{"compound": "Ba₃Fe₂O₆ (barium iron oxide)", "space_group": "I4/mmm, #139", "method": "DFT-HSE06", "electronic band gap at the HSE06 level [eV]": 2.99}
{"compound": "Co₃Ga intermetallic", "space_group": "Pm3̄m, #221", "method": "DFT-r2SCAN", "crystal density [g cm⁻³]": 8.82, "formation energy ΔEcp relative to the most competing phases [meV atom⁻¹]": 104, "E_coh [eV per atom]": 4.25, "Fermi-level density of states [per eV per atom]": 1.11}
{"compound": "YMgSn intermetallic", "space_group": "P6₃/mmc, #194", "method": "DFT-r2SCAN", "total magnetic moment per atom [μB/atom]": 0.00}
{"compound": "Mn₅As₂Te₂", "space_group": "P3̄m1, #164", "method": "r2SCAN+rVV10", "volume per atom [Å^3/atom]": 23.1}
{"compound": "Co₅O₈ (cobalt oxide)", "space_group": "R3̄m, #166", "method": "r2SCAN+U", "calculated Eg [eV]": 0.31}
{"compound": "CoMoO(PO4)", "space_group": "C2/c", "method": "DFT-r2SCAN", "max. atomic moment [Bohr magnetons]": 2.40, "magnetisation μ0M [T]": 0.00, "lowest energy among non-FM spin configurations, referenced to FM [meV per magnetic atom]": -111}
{"compound": "NaVP₂S₆", "space_group": "Fdd2, #43", "method": "DFT-r2SCAN", "crystal density [g cm⁻³]": 2.29, "formation energy ΔEcp relative to the most competing phases [meV atom⁻¹]": 18, "E_coh [eV per atom]": 3.77}
{"compound": "NaFe(SeO4)2", "space_group": "C2/m", "method": "DFT-HSE06", "band gap narrowing due to parallel spin alignment (HSE06) [eV]": 0.36, "FM-state bandgap (HSE06) [eV]": 3.27}